Calculations on a self-supporting film (orientation (111), thickness 1.19 nm) of cubic Au (No. 225) (5 layers of atoms, upper face decorated with ordered chlorine adatoms at an areal density of 6.8 nm⁻²) with DFT (r2SCAN) (remark: not checked against measurements; the adsorbed atoms are so close that they probably repel and overlap) yield an adsorption energy per Cl atom relative to ½ Cl2 (negative = bound, no ZPE) of -0.65 eV.

Calculations on a self-supporting film (orientation (111), thickness 0.68 nm) of cubic Pt (No. 225) (3 layers of atoms, upper face decorated with ordered chlorine adatoms at an areal density of 7.5 nm⁻²) with RPBE on rescaled PBEsol geometries (remark: not checked against measurements; the adsorbed atoms are so close that they probably repel and overlap) yield an adsorption energy per Cl atom relative to ½ Cl2 (negative = bound, no ZPE) of -0.57 eV.